Simulation summary

EtSH adsorbed on bare monoclinic HfO2(-111), coverage 0.76 per nm², reacted: split into C2H5S (on Hf) and H (on O), 1 S-H bond opened; RPBE-D3//r2SCAN+rVV10 (remark: not checked against measurements; other products may be lower); E_ads for reactive adsorption from the gas phase (negative if exothermic): -1.26 eV
Si2Cl6 adsorbed on hydroxylated wurtzite ZnO(10-10), with 3.0 terminal OH, 3.0 bridging OH and 3.0 H2O per nm², coverage 0.75 per nm², reacted: split into Si2Cl5 (on O) and Cl (unbound), 1 Si-Cl bond opened; RPBE-D3//r2SCAN+rVV10 (remark: not checked against measurements; other products may be lower); E_ads for reactive adsorption from the gas phase (negative if exothermic): -1.70 eV
CH2 adsorbate on a bare germanium (100) substrate, p(2×2) buckled-dimer surface, coverage 0.78 per nm², reacted: its C on 2 Ge, inserted into a surface bond, and in the surface 1 Ge-Ge bond opened; RPBE-D3//r2SCAN+rVV10 (remark: the same calculation in r2SCAN+rVV10 missed its lab check; other products may be lower); E_ads for reactive adsorption from the gas phase (negative if exothermic): -3.97 eV
AlMe2Cl adsorbed on GaN(10-10), with one F on each top Ga and one H on each top N, coverage 1.01 per nm², reacted: split into AlCH3FCl (with F from the surface, on F) and CH3 (on Ga), 1 Al-C bond opened; r2SCAN+rVV10 (remark: not checked against measurements; counts from the monomer, though the vapour can be largely dimers; other products may be lower); E_ads for reactive adsorption from the gas phase (negative if exothermic): -2.63 eV
HexSH adsorbed on Mo(110), with half a layer of O in threefold hollows (2×1), coverage 0.89 per nm², reacted: split into C6H13S (on Mo) and H (on Mo), 1 S-H bond opened; r2SCAN+rVV10 (remark: not checked against measurements; other products may be lower); E_ads for reactive adsorption from the gas phase (negative if exothermic): -2.77 eV
SiH2Cl2 adsorbed on fluorinated rutile SnO2(110), with 4.7 terminal F and 4.7 bridging F per nm², coverage 0.78 per nm², reacted: split into SiF2Cl2 (with F2 from the surface, unbound) and H2 (unbound), 2 Si-H bonds opened and 1 H-H bond formed; r2SCAN+rVV10 (remark: not checked against measurements; electrons probably enter the slab's conduction band, so it's sensitive to the cell and method; depends on the slab's thickness; other products may be lower); E_ads for reactive adsorption from the gas phase (negative if exothermic): -1.73 eV
SiMe2Cl2 adsorbed on bare NiSi(010), in the setting Pnma, whose b is the shortest axis, coverage 0.89 per nm², reacted: split into SiC2H6Cl (on Ni and Si) and Cl (on Si), 1 Si-Cl bond opened; vdW-DF2 (remark: not checked against measurements; the thin slab distorts; the surface is metastable, as it has a lower form; other products may be lower); E_ads for reactive adsorption from the gas phase (negative if exothermic): -1.04 eV
Al(NMe2)3 adsorbed on bare anatase TiO2(101), coverage 0.86 per nm², reacted: split into AlC4H12N2 (on O and Ti) and C2H6N (on Ti), 1 Al-N bond opened; HSE06-D3//r2SCAN+rVV10 (remark: not checked against measurements; counts from the monomer, though the vapour can be largely dimers; other products may be lower); E_ads for reactive adsorption from the gas phase (negative if exothermic): -3.65 eV
InMe3 adsorbed on bare TiN(111), ending in Ti, coverage 1.08 per nm², reacted: split into InCH3 (on Ti) and 2 × CH3 (on Ti), 2 In-C bonds opened; r2SCAN+rVV10 (remark: this method missed its lab check; may include a change of the slab's magnetic state; the slab's magnetism is unchecked; the slab's magnetism is probably much exaggerated); E_ads for reactive adsorption from the gas phase (negative if exothermic): -5.91 eV
InEt3 adsorbed on bare amorphous InGaZnO4, coverage 0.86 per nm², reacted: split into InC4H10 (on O) and C2H5 (on In), 1 In-C bond opened; RPBE-D3//r2SCAN+rVV10 (remark: not checked against measurements; one small patch, and a learned potential made the glass; other products may be lower); E_ads for reactive adsorption from the gas phase (negative if exothermic): -2.49 eV
Br2 on the Si(100)-(2×1):H surface, one H on every dimer atom, coverage 0.85 per nm², reacted: split into 2 × Br (on Si), 1 Br-Br bond opened; RPBE-D3//r2SCAN+rVV10 (remark: not checked against measurements; other products may be lower); E_ads for reactive adsorption from the gas phase (negative if exothermic): -2.67 eV
HBr adsorbed at the bare (10-10) facet of AlN, coverage 1.08 per nm², reacted: split into Br (on Al) and H (on N), 1 Br-H bond opened; RPBE-D3//r2SCAN+rVV10 (remark: not checked against measurements; other products may be lower); E_ads for reactive adsorption from the gas phase (negative if exothermic): -3.31 eV
Zr(NMe2)4 adsorbed on bare monoclinic ZrO2(-111), coverage 0.75 per nm², reacted: split into ZrC6H18N3 (on O and Zr) and C2H6N (on Zr), 1 Zr-N bond opened; RPBE-D3//r2SCAN+rVV10 (remark: not checked against measurements; other products may be lower); E_ads for reactive adsorption from the gas phase (negative if exothermic): -3.17 eV
NF3 adsorbed on bare bixbyite Y2O3(111), coverage 0.52 per nm², reacted: split into NOF (with O from the surface, on Y) and 2 × F (on Y), 2 F-N bonds opened; HSE06-D3//r2SCAN+rVV10 (remark: not checked against measurements; other products may be lower); E_ads for reactive adsorption from the gas phase (negative if exothermic): -6.02 eV
clean Si0.5Ge0.5(100)-p(2×2) with buckled dimers and adsorbed NO, coverage 0.82 per nm², reacted: split into N (on Ge and Si) and O (on Ge and Si), 1 N-O bond opened; r2SCAN+rVV10 (remark: this method missed its lab check; one random arrangement of the alloy; other products may be lower); E_ads for reactive adsorption from the gas phase (negative if exothermic): -4.39 eV
CoCp(CO)2 adsorbed on dried amorphous SiO2, with strained, exposed Si and 1.4 free OH per nm², coverage 0.69 per nm², reacted: its Co on 1 Si, 1 of its C on 1 O, inserted into a surface bond, and in the surface 1 Si-O bond opened; r2SCAN+rVV10 (remark: this method missed its lab check; one small patch, and a learned potential made the glass; the surface is metastable, as it has a lower form; other products may be lower); E_ads for reactive adsorption from the gas phase (negative if exothermic): -1.30 eV
Si2H6 adsorbate on a bare β-Ga2O3(010) slab, coverage 0.73 per nm², reacted: split into Si2H5 (on O) and H (on Ga), 1 Si-H bond opened; HSE06-D3//r2SCAN+rVV10 (remark: not checked against measurements; the surface is metastable, as it has a lower form; other products may be lower); E_ads for reactive adsorption from the gas phase (negative if exothermic): -2.77 eV
atomic O adsorbed on hydroxylated MgO(111), with 13.1 bridging OH per nm², coverage 1.09 per nm², reacted: O2H (with OH from the surface, on Mg); HSE06-D3//r2SCAN+rVV10 (remark: not checked against measurements; other products may be lower); E_ads for reactive adsorption from the gas phase (negative if exothermic): -1.83 eV
SiH3Cl on clean Ir(111), coverage 0.98 per nm², reacted: split into SiCl (on Ir) and 3 × H (on Ir), 3 Si-H bonds opened; RPBE (remark: the same calculation in r2SCAN+rVV10 missed its lab check); E_ads for reactive adsorption from the gas phase (negative if exothermic): -2.53 eV
SiCl2 adsorbed on bare C54-TiSi2(001), coverage 0.64 per nm², reacted: split into Si (on Si and Ti) and 2 × Cl (on Ti), 2 Si-Cl bonds opened; r2SCAN+rVV10 (remark: not checked against measurements; the thin slab distorts; the surface is metastable, as it has a lower form; other products may be lower); E_ads for reactive adsorption from the gas phase (negative if exothermic): -4.70 eV
SOCl2 adsorbed at the bare (110) facet of NiAl, coverage 1.08 per nm², reacted: split into SO (on Al and Ni) and 2 × Cl (on Al and Ni), 2 S-Cl bonds opened; rev-vdW-DF2 (remark: the same calculation in r2SCAN+rVV10 missed its lab check; other products may be lower); E_ads for reactive adsorption from the gas phase (negative if exothermic): -4.63 eV
XeF2 adsorbed on a β-Si3N4(0001) surface terminated with 6.0 NH2 nm⁻² and 6.0 NH nm⁻², coverage 0.67 per nm², reacted: split into Xe (unbound), F (unbound) and F (on Si), 2 Xe-F bonds opened; HSE06-D3//r2SCAN+rVV10 (remark: not checked against measurements); E_ads for reactive adsorption from the gas phase (negative if exothermic): -3.08 eV
atomic N adsorbed on 4H-SiC(0001), with one OH on each top Si atom, coverage 1.02 per nm², reacted: NH (with H from the surface, on O); RPBE-D3//r2SCAN+rVV10 (remark: not checked against measurements; an idealized termination; other products may be lower); E_ads for reactive adsorption from the gas phase (negative if exothermic): -1.60 eV
SiBr4 on clean Rh(111), coverage 1.01 per nm², reacted: split into SiBr (on Rh) and 3 × Br (on Rh), 3 Br-Si bonds opened; vdW-DF2 (remark: the same calculation in r2SCAN+rVV10 missed its lab check; other products may be lower); E_ads for reactive adsorption from the gas phase (negative if exothermic): -3.38 eV